We ran r2SCAN on SrRh2Ge4 (Pm) and found that its volume per atom is 20.3 A^3/atom. When the (10-12) surface of Ca2LuS3 (P-3m1) is calculated with r2SCAN, the work function Φ is 1.99 eV. We ran r2SCAN on CdCs2PbSe4 (C2) and found that its D_calc is 4.83 g cm⁻³, its energy relative to the most stable decomposition products is 81 meV atom⁻¹ and its cohesive energy per atom is 2.81 eV/atom. We ran the RPA on formation and cohesion (on r2SCAN's orbitals) on Ca3CdSe4 (Pm-3m) and found that its RPA-calculated E_form is -1.85 eV/atom and its atomisation energy per atom within the random phase approximation (RPA) is 3.75 eV/atom.